With r²SCAN, we obtain for an O atom (bonded to 1 In and 2 Ga at 1.82 to 2.23 Å) in amorphous InGaZnO4 of low density (4.75 g/cm³) (defect-free, quenched sample 8) (remark: such values missed their lab check; a learned potential made the glass) a nuclear quadrupole coupling constant C_Q of ¹⁷O of 5.11 MHz and a quadrupolar asymmetry parameter η$_{Q}$ of 0.73.

Calculations on an O atom (bonded to 2 In and 2 Zn; 3.06 Å from the defect) at an O vacancy (charge +2; the missing O was bonded to 1 In and 3 Zn; nearest metals In at 1.6 Å, Zn at 2.5 Å, Zn at 2.5 Å, Zn at 2.7 Å and Ga at 3.0 Å) in amorphous In-Ga-Zn oxide (In:Ga:Zn = 1:1:4) with HSE06 on r2SCAN geometries (remark: such values missed their lab check; a learned potential made the glass) yield a nuclear quadrupole coupling constant C_Q of ¹⁷O of -2.98 MHz.

With LAK on r2SCAN geometries, we obtain for an O atom (bonded to 1 In, 2 Ga and 1 Zn; 2.68 Å from the defect) at interstitial H (charge -1; as a hydroxyl; nearest metals Zn at 2.5 Å, Ga at 2.6 Å, In at 2.8 Å, In at 2.9 Å and In at 3.0 Å) in amorphous In-Ga-Zn oxide (In:Ga:Zn = 2:3:1) (remark: such values missed their lab check; a learned potential made the glass; metals trap two of the electrons, and in HSE06 such forms are almost never as stable as charge +1; includes a lasting rearrangement of the glass) a nuclear quadrupole coupling constant C_Q of ¹⁷O of -1.98 MHz.

With r²SCAN, we obtain for an O atom (bonded to 1 Ga and 3 Zn; 3.45 Å from the defect) at an O vacancy holding one H (charge -1; as H on metal; the missing O was bonded to 2 Ga and 2 Zn; nearest metals Ga at 1.1 Å, Ga at 1.7 Å, Zn at 2.5 Å, Ga at 3.2 Å and Zn at 3.4 Å) in a-Ga-Zn-O (cation ratio Ga:Zn = 2:1) (remark: such values missed their lab check; a learned potential made the glass; metals trap two of the electrons, and in HSE06 such forms are almost never as stable as charge +1; includes a lasting rearrangement of the glass; the sign means little, as η is near 1) a nuclear quadrupole coupling constant C_Q of ¹⁷O of 3.69 MHz and a quadrupolar asymmetry parameter η$_{Q}$ of 0.94.

With LAK on r2SCAN geometries, we obtain for an O atom (bonded to 4 In at 2.05 to 2.46 Å) in amorphous In-Ga-Zn oxide (In:Ga:Zn = 4:1:1) (defect-free, quenched sample 2) (remark: such values missed their lab check; a learned potential made the glass) a nuclear quadrupole coupling constant C_Q of ¹⁷O of -2.41 MHz.

With HSE06 on r2SCAN geometries, we obtain for an O atom (bonded to 2 In and 1 Ga; 2.86 Å from the defect) at interstitial H (charge +1; as a hydroxyl; nearest metals Ga at 2.5 Å, Ga at 2.6 Å, In at 2.7 Å, In at 2.8 Å and In at 2.9 Å) in amorphous In-Ga oxide (In:Ga = 2:1) (remark: such values missed their lab check; a learned potential made the glass) a nuclear quadrupole coupling constant C_Q of ¹⁷O of 5.55 MHz.

With LAK on r2SCAN geometries, we obtain for an O atom (bonded to 4 In at 2.08 to 2.27 Å) in amorphous In-Zn oxide (In:Zn = 5:1) (defect-free, quenched sample 2) (remark: such values missed their lab check; a learned potential made the glass) a nuclear quadrupole coupling constant C_Q of ¹⁷O of 2.32 MHz.

With HSE06 on r2SCAN geometries, we obtain for an O atom (neighbours In at 2.03 Å (which has 6 O), In at 2.06 Å (4 O), In at 2.39 Å (6 O), In at 2.42 Å (6 O); 2.51 Å from the defect) at an O vacancy holding two H (charge 0; as two H on metals; the missing O was bonded to 3 In; nearest metals In at 1.9 Å, In at 2.1 Å, In at 2.1 Å, In at 3.7 Å and In at 3.7 Å) in a-In-Ga-O (cation ratio In:Ga = 3:1) (remark: such values missed their lab check; a learned potential made the glass) a nuclear quadrupole coupling constant C_Q of ¹⁷O of 2.98 MHz and a quadrupolar asymmetry parameter η$_{Q}$ of 0.85.

Calculations on an O atom (bonded to 4 In; 2.87 Å from the defect) at an O vacancy holding one H (charge -1; as H on metal; the missing O was bonded to 3 In; nearest metals In at 2.1 Å, In at 2.2 Å, In at 2.3 Å, In at 2.6 Å and In at 3.6 Å) in amorphous In-Ga-Zn oxide (In:Ga:Zn = 10:1:1) with r²SCAN (remark: such values missed their lab check; a learned potential made the glass; it may ionize in a larger cell; metals trap two of the electrons, and in HSE06 such forms are almost never as stable as charge +1) yield a nuclear quadrupole coupling constant C_Q of ¹⁷O of 1.52 MHz and a quadrupolar asymmetry parameter η$_{Q}$ of 0.40.

Calculations on an O atom (bonded to 1 Ga and 3 Zn; 3.92 Å from the defect) at interstitial H (charge +1; as a hydroxyl; nearest metals Zn at 2.3 Å, Zn at 2.3 Å, In at 2.6 Å, Ga at 2.8 Å and In at 3.0 Å) in a-InGaZnO (In:Ga:Zn = 2:1:1) with r²SCAN (remark: such values missed their lab check; a learned potential made the glass) yield a nuclear quadrupole coupling constant C_Q of ¹⁷O of -2.70 MHz and a quadrupolar asymmetry parameter η$_{Q}$ of 0.28.

With HSE06 on r2SCAN geometries, we obtain for an O atom (bonded to 2 Ga and 2 Zn at 1.90 to 2.14 Å) in amorphous In-Ga-Zn oxide (In:Ga:Zn = 1:3:2) (defect-free, quenched sample 1) (remark: such values missed their lab check; a learned potential made the glass) a nuclear quadrupole coupling constant C_Q of ¹⁷O of -3.20 MHz.

With LAK on r2SCAN geometries, we obtain for an O atom (bonded to 2 In, 1 Ga and 1 Zn at 1.87 to 2.24 Å) in amorphous In-Ga-Zn oxide (In:Ga:Zn = 2:1:2) (defect-free, quenched sample 4) (remark: such values missed their lab check; a learned potential made the glass) a nuclear quadrupole coupling constant C_Q of ¹⁷O of 2.60 MHz.

Calculations on an O atom (bonded to 4 In; 3.17 Å from the defect) at interstitial H (charge +1; as a hydroxyl; nearest metals In at 2.6 Å, In at 2.8 Å, In at 2.9 Å, In at 3.2 Å and In at 3.3 Å) in amorphous In2O3 with LAK on r2SCAN geometries (remark: such values missed their lab check; a learned potential made the glass) yield a nuclear quadrupole coupling constant C_Q of ¹⁷O of 2.29 MHz.

With HSE06 on r2SCAN geometries, we obtain for an O atom (bonded to 2 Ga and 2 Zn at 1.89 to 2.09 Å) in amorphous In-Ga-Zn oxide (In:Ga:Zn = 1:1:2) (defect-free, quenched sample 6) (remark: such values missed their lab check; a learned potential made the glass) a nuclear quadrupole coupling constant C_Q of ¹⁷O of 2.26 MHz.

Calculations on an O atom (bonded to 2 Ga and 2 Zn at 1.81 to 2.32 Å) in a-InGaZnO (In:Ga:Zn = 1:2:1) (defect-free quenched configuration #2) with HSE06 on r2SCAN geometries (remark: such values missed their lab check; a learned potential made the glass) yield a nuclear quadrupole coupling constant C_Q of ¹⁷O of 4.12 MHz.

With LAK on r2SCAN geometries, we obtain for an O atom (neighbours Zn at 1.96 Å (which has 3 O), Zn at 1.97 Å (4 O), In at 2.11 Å (5 O), In at 2.16 Å (5 O); 2.71 Å from the defect) at an O vacancy (charge 0; the missing O was bonded to 2 In and 2 Zn; nearest metals Zn at 1.7 Å, In at 1.8 Å, In at 2.0 Å, Zn at 2.4 Å and Zn at 3.1 Å) in a-InGaZnO (In:Ga:Zn = 5:1:6) (remark: such values missed their lab check; a learned potential made the glass) a nuclear quadrupole coupling constant C_Q of ¹⁷O of 1.77 MHz and a quadrupolar asymmetry parameter η$_{Q}$ of 0.69.